Calculated properties

DFT (r2SCAN) gives the (010) surface of Hf7IrO16 [P1] (remark: may be polar) a surface energy of 1.4 J/m^2. r2SCAN+U gives the (110) face of B2 Ni5 O10 Zr1 [Pnma] a surface energy of 1.2 J/m^2. DFT (r2SCAN) gives the (111) face of Cu1 Nb6 Pt1 [Pm-3] a surface energy of 2.3 J/m^2. DFT (PBEsol) predicts that the (210) surface of FeB-type TiSi [Pnma] has a surface energy of 1.8 J/m^2. DFT (r2SCAN) gives the (110) face of Ir1 Zn1 Zr2 [Fm-3m] a surface energy of 1.3 J/m^2. DFT (r2SCAN) gives the (212) face of Co1 Ga3 [P4<sub>2</sub>/mnm] (non-spin-polarized) a surface energy of 1.2 J/m^2. DFT (r2SCAN) predicts that the (201) face of Al7 Gd8 O24 Sb1 [P-1] has a surface energy of 1.1 J/m^2. DFT (r2SCAN) predicts that the (102) face of Ba1 La1 O1 [P4/nmm] has a surface energy of 0.4 J/m^2. r2SCAN+rVV10 predicts that the (110) face of ordered Mg<sub>0.25</sub>Zn<sub>0.75</sub>S [P-43m] has a surface energy of 0.7 J/m^2. DFT (r2SCAN) gives the (112) surface of Pd8Au2Hg [C2/m] a surface energy of 1.3 J/m^2. DFT (r2SCAN) gives the (102) surface of Mo9O26 [P2/c] (remark: perhaps lowered by a distortion) a surface energy of 0.8 J/m^2. DFT (r2SCAN) predicts that the (100) face of Ge1 Hf3 O12 Sr4 [P-1] has a surface energy of 1.4 J/m^2.